Computed values

[vdW-DF-cx] (001)-oriented Zr2N surface in P42/mnm, 4.9 Å film (remark: doubtful: it includes the strain energy of another functional's geometry): surface energy per unit area = 2.50 J m-2
[LDA] SnPbGe2Se4 in Pm: harmonic average of the effective mass of holes over crystal directions = 0.329 m_0, VRH shear modulus G = 23.23 GPa, Hill Young's modulus E_H = 58.71 GPa, frequency of the highest optical mode at Γ in the computed cell = 221.5 1/cm, formation energy referenced to the Pmc21 phases of SnGeSe2 and PbGeSe2 = 1.458 meV atom⁻¹, Poisson's ratio (Voigt–Reuss–Hill average) = 0.264
[PBEsol] KLaTi2O6 in P4/mmm, neutral K monovacancy (V_K), 40-atom cell, from the pure elements (remark: doubtful: it includes the strain energy of another functional's geometry): formation energy E_f = 4.07 eV
[PBE] Al2PAs in R3m, Sn substituting for As, under +1.2% of biaxial strain in the (0001) plane ({111} on the underlying cubic axes), 1 in 7: ΔE_sub = 2.65 eV
[LDA] GeSi2N4 in Pm: theoretical E_gap = 3.70 eV
[PBE+D3(BJ)] (001)-oriented germanium-I surface, 8.5 Å film, hydrogen-capped: ionization energy = 4.81 eV
[LDA] Ag2CuAl2 in Immm, neutral Cu-on-Al antisite defect (Cu_Al), 35-atom cell, from the pure elements (remark: doubtful: it includes the strain energy of another functional's geometry): formation energy E_f = 0.31 eV
[rSCAN] (10-10)-oriented hexagonal cadmium selenide surface, 14.9 Å film (remark: doubtful: it includes the strain energy of another functional's geometry): surface energy per unit area = 0.32 J m-2